amorphous InGaZnO4 (cooled at 3 K/ps), O atom (neighbours Ga at 1.89 Å (which has 5 O), Zn at 2.05 Å (4 O), Zn at 2.10 Å (5 O), In at 2.19 Å (4 O)), defect-free, quenched sample 7
functional: r2SCAN
remark: not checked against measurements; a learned potential made the glass
initial-state O 1s binding-energy shift (relative to its element's mean in the defect-free film): 0.16 eV